First-principles data

* zinc-blende indium phosphide, defect pair of a nitrogen-on-phosphorus substitution and a magnesium-on-indium substitution, charge -1, C3v symmetry, local vibrational mode: the 3rd highest of 4, in a phonon gap: r2SCAN mode kinetic energy fraction on the defect Mg 0.42, kinetic energy fraction of the mode localised on the largest contributor of the 3 P neighbours at 2.60 Å from the defect Mg 0.09, fraction of the mode's kinetic energy on a P atom 2.60 Å from the defect's Mg atom (2nd largest fraction among 3 such atoms) 0.09, kinetic energy fraction of the mode localised on the 3rd largest contributor of the 3 P neighbours at 2.60 Å from the defect Mg 0.06, mode kinetic energy fraction on the defect N 0.05, kinetic energy distribution (KED) fraction for the most strongly contributing of 3 In atoms located 2.23 Å from the defect N 0.05